O penetration TS at TiSi(210) (Si/Ti-terminated), axes b < c < a, the most weakly bound atom of an adsorbed layer of 10.3 O atoms/nm² (10 per cell), with the others left on the surface, between its most stable site up to 2.15 Å deep and that 2.15 to 4.3 Å deep by rev-vdW-DF2 => vibrational frequency of O in the fixed host (lower of two modes across the path) 568 cm⁻¹, vibrational frequency of O in the fixed host (higher of two modes across the path) 711 cm⁻¹
transition state for O diffusion into Al-terminated RuAl(100), O coverage 5.6 nm⁻² (4 per cell), least strongly bound atom between its lowest-energy surface and subsurface (depth ≤ 2.15 Å) sites, others stay on the surface by rev-vdW-DF2 (remark: rough, as the saddle is mainly a motion of other atoms; the saddle leads to a state with another adatom moved) => vibrational frequency of O in the fixed host (lower of two modes across the path) 562 cm⁻¹, vibrational frequency of O in the fixed host (higher of two modes across the path) 728 cm⁻¹
one additional O atom incorporated in an amorphous Zr₄₁Si₁₁N₄₈ matrix, in one cell, at the most stable site, with nearby atoms Si 1.71, Zr 2.24, Zr 2.27, Zr 2.29 Å away by r2SCAN (remark: a most stable site has a host atom moved to another place, and a lower one may have been missed; a learned potential made the glass) => vibrational frequency of O in the fixed host (lowest of three modes) 379 cm⁻¹, vibrational frequency of O in the fixed host (middle of three modes) 402 cm⁻¹, vibrational frequency of O in the fixed host (highest of three modes) 633 cm⁻¹
subsurface O interstitial at the Al-terminated NiAl(100) surface, O coverage 4.5 atoms/nm² (3 per cell), most weakly bound atom at its most stable subsurface site within 2.15 Å of the surface, the rest staying adsorbed by rev-vdW-DF2 (remark: the layer reconstructs the surface, and other reconstructions may be lower; a host atom moved far off its site) => vibrational frequency of O in the fixed host (lowest of three modes) 205 cm⁻¹, vibrational frequency of O in the fixed host (middle of three modes) 396 cm⁻¹, vibrational frequency of O in the fixed host (highest of three modes) 439 cm⁻¹
the transition state for diffusion of O into the N-terminated ε-TaN(10-11) surface, the most weakly bound atom of an adsorbed layer of 4.8 O atoms/nm² (4 per cell), with the others left on the surface, between its most stable site up to 2.15 Å deep and that 2.15 to 4.3 Å deep by rev-vdW-DF2 (remark: the saddle leads to a state with a displaced host atom) => vibrational frequency of O in the fixed host (lower of two modes across the path) 655 cm⁻¹, vibrational frequency of O in the fixed host (higher of two modes across the path) 754 cm⁻¹
atomic O on the Mo/Si-terminated tetragonal MoSi2(110) surface, 1.9 × 10¹⁴ O atoms/cm², lowest-energy position by rev-vdW-DF2 => vibrational frequency of O in the fixed host (lowest of three modes) 221 cm⁻¹, vibrational frequency of O in the fixed host (middle of three modes) 322 cm⁻¹, vibrational frequency of O in the fixed host (highest of three modes) 502 cm⁻¹
TS geometry for migration of atomic oxygen into Pd(111), O coverage 10.1 nm⁻² (6 per cell), least strongly bound atom between its lowest-energy surface and subsurface (depth ≤ 2.15 Å) sites, others stay on the surface by rev-vdW-DF2 (remark: the highest saddle may be that of a move along the surface; rough, as the saddle is mainly a motion of other atoms; the saddle leads to a state with another adatom moved) => vibrational frequency of O in the fixed host (lower of two modes across the path) 346 cm⁻¹, vibrational frequency of O in the fixed host (higher of two modes across the path) 427 cm⁻¹
subsurface interstitial O under the Ni/Si-terminated NiSi(010) surface, axes b < a < c, the most weakly bound atom of an adsorbed layer of 10.4 O atoms/nm² (6 per cell), with the others left on the surface, most stable site 2.15 to 4.3 Å deep by rev-vdW-DF2 => vibrational frequency of O in the fixed host (lowest of three modes) 380 cm⁻¹, vibrational frequency of O in the fixed host (middle of three modes) 487 cm⁻¹, vibrational frequency of O in the fixed host (highest of three modes) 595 cm⁻¹